Simulation summary

Compound	Symmetry	Case	Theory	Remark	Result
SnCdSe2	P4/mmm	-	LDA	doubtful: it includes the strain energy of another functional's geometry	formation energy -0.42 eV/atom
LaLi5	F-43m	-	HSE06	without LO-TO splitting	highest zone-center phonon frequency 413 cm-1
Bi2O2S	Pnnm	-	PBEsol	doubtful	hole mass (harmonic mean over directions) 0.790 m_e
Co2Cu3NiAl6	Pm	-	r²SCAN	-	lattice constant a 6.497 Å; lattice constant b 2.856 Å; lattice constant c 8.231 Å; density 6.051 g/cm³; mean distance to the nearest neighbour 2.471 Å; β of the conventional cell 108.1 °
RuB	P-6m2	at 1.5 GPa	PBEsol	-	reflectance at 589 nm 44.56 %; refractive index at 589 nm 3.597; extinction coefficient at 589 nm 2.196; refractive index at 193 nm 2.350; extinction coefficient at 193 nm 2.057
ZrNbMnFe	F-43m	-	PBEsol	-	volume 14.5 Å³/atom
Ba4MgO5	I4/m	-	SCAN+rVV10	doubtful	hole mass (harmonic mean over directions) 0.998 m_e
ordered Ba0.5Sr0.5O2	C2/m	at 8 GPa	evGW@r2SCAN	-	reflectance at 589 nm 8.538 %; refractive index at 589 nm 1.826; extinction coefficient at 589 nm 0.000; refractive index at 193 nm 2.089; extinction coefficient at 193 nm 0.028
ordered In0.25Al0.75P0.75As0.25	Pmm2	-	PBEsol0	-	theoretical smallest direct gap 2.879 eV
Heusler Mn2VAl	Fm-3m	-	PBEsol	doubtful	formation energy -0.32 eV/atom
TaW2Pb	Ama2	-	SevenNet-0 (machine-learned potential)	doubtful: it relaxed to a cell whose proportions differ from the given one's by over 8%	lowest optical phonon at the zone centre (negative if imaginary) -30.31 cm⁻¹
B19 MoRh	Pmma	+2% biaxial strain in the (100) plane, other dimensions held	AM05	-	density of states within about 0.2 eV of the Fermi level 0.861 states/eV per atom; mean Fermi velocity 4.618 10⁵ m/s
Au5Li4	I4/mmm	-	GAM	doubtful	density of states within about 0.2 eV of the Fermi level 0.375 states/eV per atom
V4FeSe4	I4/m	-	r²SCAN	doubtful	formation energy -0.66 eV/atom
Pb3Cd2S5	I4/mmm	-	PBEsol	-	volume 23.5 Å³/atom
TaFeAs	P-62m	-	WC	-	density of states within about 0.2 eV of the Fermi level 0.694 states/eV per atom; spin polarisation near the Fermi level 20.09 %; largest spin moment on one atom 0.448 μB